DFT results

sinoite (disilicon dinitride oxide), argon interstitial migration, path: the lowest for long-range travel along one line, charge 0 / r²SCAN (remark: not checked against measurements) / migration barrier at a hydrostatic volume change of -1.5% 0.825 eV / migration barrier at a hydrostatic volume change of +1.5% 0.786 eV / migration barrier at -2% biaxial strain in the (001) plane 0.951 eV / migration barrier at +2% biaxial strain in the (001) plane 0.708 eV / migration barrier at -1% strain under uniaxial stress along [100] 0.804 eV / migration barrier at +1% strain under uniaxial stress along [100] 0.809 eV
a-InGaZnO (In:Ga:Zn = 2:3:1), O atom (neighbours Ga at 1.85 Å (which has 4 O), Zn at 1.98 Å (5 O), In at 2.07 Å (4 O)), undefected host, quenched structure no. 2, broadening width 1 eV, energies corrected to reproduce the experimental peak in ZnO / LAK with a full core hole on r2SCAN geometries (remark: not checked against measurements; a learned potential made the glass) / peak cross-section of the O K-edge absorption (1st of 3 peaks) 1.28 Mb / peak cross-section of the O K-edge absorption (2nd of 3 peaks) 0.74 Mb / peak cross-section of the O K-edge absorption (3rd of 3 peaks) 0.44 Mb
gaseous BH2(NiPr2), name: (diisopropylamino)borane / ωB97M-V//ωB97X-D3(BJ) / N 2p share of the orbital emptied by vertical ionization 58 % / C 2p share of the orbital emptied by vertical ionization 19 % / B 2p share of the orbital emptied by vertical ionization 15 % / root-mean-square radius of the orbital emptied by vertical ionization 1.6 Å
[PtI(H2O)3]+ in aqueous media, four-coordinate square planar, total spin 0 / B3LYP-D4/C-PCM with no outer waters / O-H bond length of the most positive H 0.976 Å / zero-point energy 204.6 kJ/mol / coordination number of Pt 4
elementary step CH3CH2OH* → CH3CH2O* + H* on F-covered Ru(0001) with 11.8 preadsorbed F atoms per nm², 1.02 nm² surface supercell / RPBE//rev-vdW-DF2 / activation barrier from the adsorbed reactant 2.13 eV / reverse activation barrier from the separately adsorbed products 0.77 eV / energy of the transition state relative to the gas-phase reactant 1.56 eV / energy of the transition state less that on the clean surface, both relative to the gas 0.73 eV
Ni(acac)2 adsorbed on Ni/Si-terminated NiSi(111) precovered with 2.6 H per nm², 1.54 nm² cell, acac: acetylacetonate / r2SCAN+rVV10//rev-vdW-DF2 (remark: the same calculation in rev-vdW-DF2 missed its lab check on clean surfaces; it binds differently on the clean surface) / change in adsorption energy from the clean surface (positive if weaker) 0.13 eV
single Al adatom on monolayer MoS2 under 3% of biaxial tension / rev-vdW-DF2 (remark: the same calculation in r2SCAN+rVV10 missed its lab check on barriers) / hopping diffusion barrier in the easiest direction 0.247 eV
one S atom on free-standing monolayer 1H-WSe2 with two Se vacancies, one in each face and as close as they can be / transition-state theory on RPBE-D3(0) on r2SCAN+rVV10 geometries (remark: not checked against measurements; bonds of the sheet break open; only between two bound sites, not for getting free; assumes that the spin changes freely; leaving the opening costs more; rough, by a factor of ten or more; no tunnelling) / log10 of the rate of crossing the barrier through the sheet in s⁻¹ (from where it lands, 25 °C) -25.3 / log10 of the rate of crossing the barrier through the sheet in s⁻¹ (from where it lands, 400 °C) -4.1
β-Si3N4(0001) with 6.0 NH2 and 6.0 NH per nm², band of the free N-H stretch of hydrogen-bonded NH2 bonded to Hf and Si (the higher in wavenumber of 2 such; one mode per cell) at the reacting site before the step N-H* + N-Hf(NH2)3* → (N)2Hf(NH2)2* + NH3 (earlier: HfCl4 binds at N-H and loses Cl as HCl, then NH3 replaces the grafted group's Cl with NH2, releasing HCl (three times)), 1.5 nm² cell / r2SCAN+rVV10 (remark: such values missed their lab check in r2SCAN+rVV10) / harmonic wavenumber 3558 cm-1 / harmonic wavenumber with D in place of H 2613 cm-1
monoclinic hafnium oxide, pair made of substitutional calcium on the hafnium site and an oxygen-site vacancy (Ca_Hf–V_O), charge +1, spin 1/2, on the O site with 3 Hf at a mean 2.08 Å, about C1 symmetry, nucleus: Ca with 6 O at 2.20 to 2.32 Å, part of the defect, 2.26 Å from the atom with the most spin / PBEsol on HSE06 geometries (remark: this charge is never the stable one) / quadrupole coupling eQVzz/h of ⁴³Ca -6.27 MHz / net spin on the atom (in its Voronoi cell) -0.001 electrons
WC (tungsten carbide) [No. 187], boron interstitial migration, in-plane (001) diffusion, fastest direction, B kicking out C, 1 bar B2H6 / 1 bar H2, dilute-solution limit without compound formation / r2SCAN + harmonic transition-state theory (remark: not checked against measurements; a lower path may have been missed; beyond the dilute limit, so only a formal value) / log10 of the permeability in atoms/(m s) (400 °C) -12.0 / log10 of the permeability in atoms/(m s) (800 °C) 2.9
Si (silicon) [No. 227], interstitial Al at the perfect screw dislocation, Burgers vector 1/2⟨110⟩, line along ⟨110⟩, core structure: glide set, reconstructed with a double period, one defect per 15.4 Å of line / HSE06 on r2SCAN geometries (remark: the same calculation in r2SCAN missed its lab check) / binding energy to the dislocation (positive if they attract, Fermi level at mid-gap, charge 0 at the core and +1 in the bulk) 1.37 eV / binding energy to the dislocation (positive if they attract, charge +1) 1.25 eV
the reaction COH* → OH* + C* on Al/Cu-terminated θ-CuAl2(101) / harmonic transition-state theory on RPBE//rev-vdW-DF2 / log10 of the forward rate constant in s⁻¹ (200 °C) 11.9 / log10 of the forward rate constant in s⁻¹ (300 °C) 12.2 / log10 of the forward rate constant in s⁻¹ (400 °C) 12.3
H interstitial near the SiO2/4H-SiC(1-100) interface, 1.8 Å into the amorphous SiO2 from interface 2, bonded to 1 O at charge +1, bonded to 1 C at charge -1, Fermi level at the VBM of 4H-SiC, against H2 molecules / HISS (remark: one site in one model; not checked against measurements) / formation energy (charge +1) -1.28 eV
InAlP2 (P-4m2) with Be on 6.25% of the In sites (6.8×10²⁰ cm⁻³), ordered alloy, periodic array of neutral dopants, at the undoped r2SCAN lattice, no spin-orbit coupling / TASK on r2SCAN geometries (remark: the same calculation in HSE06 missed its lab check) / optical effective mass along c (undoped host with as many holes in rigid bands) 0.723 m_e / optical effective mass perpendicular to c (undoped host with as many holes in rigid bands) 0.613 m_e
decomposition of adsorbed Zn(C2H5)2 to adsorbed Zn(C2H5) and adsorbed C2H5 on Mo(110) with 5.3 preadsorbed I atoms per nm², 1.12 nm² surface supercell / optB88-vdW//rev-vdW-DF2 (remark: the same calculation in rev-vdW-DF2 missed its lab check on clean surfaces' barriers) / activation barrier from the adsorbed reactant 0.08 eV / energy of the transition state relative to the gas-phase reactant -0.82 eV / energy of the transition state less that on the clean surface, both relative to the gas 0.87 eV
amorphous SiO2 on amorphous InGaZnO4 (model 2), O atom (bonded to 1 H at 0.97 Å, 2 Zn at 1.97 to 2.00 Å and 1 In at 2.44 Å; bonded to the added H; 1.1 Å into the amorphous InGaZnO4 from the interface) at an O vacancy with added H (charge +3; 0.3 Å into the amorphous InGaZnO4 from the interface) in a stack / PBEsol ΔSCF on HSE06 geometries (remark: atoms' shifts narrowly missed their lab check; one small model of the interface; includes a wider rearrangement of the stack; atoms move off their sites; the passivant doesn't stay bonded at the defect) / core-level O 1s binding-energy shift (relative to the mean line inside the amorphous InGaZnO4 without the defect) 2.71 eV / initial-state part of the O 1s shift (relative to the mean line inside the amorphous InGaZnO4 without the defect) 1.88 eV / final-state (screening) part of the O 1s shift (relative to the mean line inside the amorphous InGaZnO4 without the defect) 0.83 eV
tantalum in place of an niobium atom in amorphous NbN, unweighted average over sites / RPBE on r2SCAN geometries (remark: not checked against measurements; a learned potential made the glass) / substitution energy (against bulk Ta and bulk Nb) 0.10 eV
short-circuited RuO2(100)/Pca2_1-Hf0.5Zr0.5O2(001)/RuO2(100) heterostructure with each electrode terminated by its O plane, 8 cation planes thick, ordered alloy, rutile RuO2 strained to fit the film, abrupt single-domain model, polarization counted from cubic fluorite, with 1/2 O removed and 1/2 F added for each outermost cation at its top interface, polarized toward the top interface / r2SCAN+rVV10 (remark: not checked against measurements; an electrode reconstructed) / out-of-plane electric field in the film (negative if it opposes the polarization) -7.9 MV/cm
surface reaction AlH(CH3)2* + RuCl4* ⟶ AlH(CH3)2Cl* + RuCl3* on the Al/Ru-terminated RuAl(110) slab / rev-vdW-DF2 (remark: close to its periodic image, so may depend on the cell's size; the barrier may be too low, as DFT didn't follow the whole path) / Ru-Cl distance in the transition state (breaking bond) 3.57 Å / Al-Cl distance in the transition state (forming bond) 3.00 Å / magnitude of the transition state's imaginary frequency (rigid slab) 66 cm-1 / net Bader charge on the adsorbate in the transition state -1.67 e / zero-point correction to the forward barrier 0.00 eV
pristine GaN (10-10) facet, F atom (in C5HF6O2; bonded to C; F-C 1.34 Å; one of 3 alike) of reacted hexafluoroacetylacetone (enol) (split into C5HF6O2 (on Ga and N) and H (on N)), coverage = 1.01/nm2 / r2SCAN ΔSCF on r2SCAN+rVV10 geometries (remark: its lab check passed, but had no case like this; other products may be lower) / core-level F 1s binding energy (from the vacuum level of the adsorbate-free surface, calibrated to one measured line) 692.47 eV
SiO2(101) (α-cristobalite, 4.9 single silanols/nm²), band of the O-H stretch of OH bonded to Hf (one mode per cell) at the reacting site after the step Hf-O-H* + GaMe3 → Hf-O-GaMe2* + CH4 (earlier: HfCl4 binds at O-H and loses Cl as HCl, then H2O replaces the grafted group's Cl with OH, releasing HCl (three times)), 1.6 nm² supercell / r2SCAN+rVV10 (remark: the product may have lower forms) / mean length of the stretching bonds 0.958 Å / Cartesian force constant between the bond's two atoms (along the bond) 51.2 eV/Å²
amorphous In-Zn mixed oxide with a molar In-to-Zn ratio of 5:1, In atom (with a share of the trapped electrons; neighbours O at 2.19, 2.24, 2.28 and 2.38 Å; nearest metal In at 2.81 Å; 2.91 Å from the defect) at interstitial H (charge -1; as a hydroxyl; nearest metals Zn at 2.4 Å, In at 2.6 Å, In at 2.9 Å, In at 3.0 Å and In at 3.0 Å) / r²SCAN (remark: not checked against measurements; a learned potential made the glass; the structure isn't a minimum in HSE06; it may ionize in a larger cell; metals trap two of the electrons, and in HSE06 such forms are almost never as stable as charge +1; includes a lasting rearrangement of the glass; without the cell's charged background, about 0.2 eV higher per unit of positive charge; with the core hole its sign may differ) / initial-state In 1s binding-energy shift (relative to its element's mean in the defect-free film) 0.63 eV / initial-state In 1s binding-energy shift (relative to the same atom without the defect) 0.15 eV
SiH3CH3 adsorbed on Ni-terminated δ-Ni2Si(100) (axes b < a < c) precovered with 2.9 CH2CHCH2 per nm², 1.05 nm² cell / rev-vdW-DF2 (remark: this method missed its lab check on clean surfaces; the layer rearranges into a higher form than its reference, and a lower one may exist) / adsorption energy (negative if bound) -1.28 eV
amorphous In-Ga-Zn oxide (In:Ga:Zn = 3:1:2), Zn atom (bonded to 5 O; to 4 O without the defect; 2.78 Å from the defect) at interstitial H (charge -1; as a hydroxyl; nearest metals Ga at 2.6 Å, In at 2.7 Å, In at 2.7 Å, Zn at 2.8 Å and Zn at 2.8 Å) / r²SCAN (remark: not checked against measurements; a learned potential made the glass; metals trap two of the electrons, and in HSE06 such forms are almost never as stable as charge +1; includes a lasting rearrangement of the glass; without the cell's charged background, about 0.2 eV higher per unit of positive charge; with the core hole its sign may differ) / initial-state Zn 1s binding-energy shift (relative to its element's mean in the defect-free film) 0.07 eV / initial-state Zn 1s binding-energy shift (relative to the same atom without the defect) -0.25 eV
CH2CH(CH2)O adsorbed on Rh(100) / rev-vdW-DF2 (remark: this method missed its lab check) / formation energy (against CH4(g), H2O(g) and H2(g)) 2.36 eV
ordered In0.75Al0.25As [No. 215], substitutional vanadium on the indium site, ordered phase of the alloy / HSE / distance from the V atom to its nearest neighbour, As (charge 0) 2.50 Å / displacement of the V atom from the lattice site (charge 0) 0.01 Å
adsorbate-free RuO2(110), ordered monolayer of the phosphonic acid C4H11O3P (R-PO(OH)2 → RPO3H* + H*, R = butyl, H* on a surface anion) / r2SCAN+rVV10 on rev-vdW-DF2 geometries (remark: not checked against measurements; r2SCAN+rVV10's magnetism here may be an artefact; a small difference, which magnifies errors; at one density or more, a proton has passed between the heads, so the equation gives their average form; at one density or more, without spin, though the layer may be magnetic) / reaction energy per added molecule (on going from 2.55 to 3.40 per nm², negative if favourable) -1.8 eV
F on O's site in amorphous In-Zn oxide (In:Zn = 2:1) / DD-PBE0 (remark: a learned potential made the glass; not checked against measurements; the sites that gave a value needn't be typical; some of the neutral vacancies are shallow in r2SCAN, and may ionise in a larger cell) / standard deviation over sites of the Fermi level, counted upwards from the conduction band minimum, at which the ion takes two electrons and parts into a neutral O vacancy and a distant ion (charge +1) 0.27 eV
Al2O3/Al0.25Ga0.75N(0001) interface, Ga dangling bond (backed by three N) with added F (charge 0; 0.2 Å into the Al0.25Ga0.75N from the interface at the Ga face (0001) of Al0.25Ga0.75N; nearest its centre are F at 0.9 Å, Ga at 0.9 Å and N at 2.2 Å) in a stack / PBEsol on HSE06 geometries (remark: atoms' shifts narrowly missed their lab check; one small model of the interface; the glass has partly ordered) / initial-state Al 2p binding-energy shift caused by the defect (one atom 3.0 Å from the defect's centre) 0.01 eV / initial-state Ga 2p binding-energy shift caused by the defect (one atom 3.1 Å from the defect's centre) 0.01 eV / initial-state O 1s binding-energy shift caused by the defect (one atom 3.1 Å from the defect's centre) -0.26 eV / initial-state O 1s binding-energy shift caused by the defect (one atom 3.2 Å from the defect's centre) -0.43 eV / initial-state Ga 2p binding-energy shift caused by the defect (one atom 3.2 Å from the defect's centre) 0.08 eV / initial-state Ga 2p binding-energy shift caused by the defect (one atom 3.4 Å from the defect's centre) 0.08 eV
Ir(100) surface reaction C6H6* + O* → c-CCHCHCHCHCH* + OH* / rev-vdW-DF2 (remark: this method missed its lab check) / activation barrier from the separately adsorbed reactants 1.10 eV
additional gallium atom in the amorphous Ta40W35Si25 matrix, relaxed from the largest voids, site-averaged / r²SCAN (remark: a learned potential made the glass) / Bader charge of Ga (at rest) -0.51 e / Bader volume of Ga (at rest) 14.7 Å³ / magnetic moment of Ga (at rest) 0 μB / distance from Ga to its nearest atom (at rest) 2.37 Å